Formula	Space group	System	Functional	Ionization energy [eV]
diamond cubic Si(001) slab	Fd-3m	H-passivated thin film, t = 16.3 Å	PW91	4.92
ordered Sn0.5Ge0.5S(010) slab	Cm	3.9 Å thin film	GGA-PBEsol	4.90
Al2NP	P3m1	(11-20) surface, 7.0 Å film	GGA-PBE	5.33
YAlO3	R-3c	(11-20) surface, 5.3 Å film	GGA-PBEsol	6.39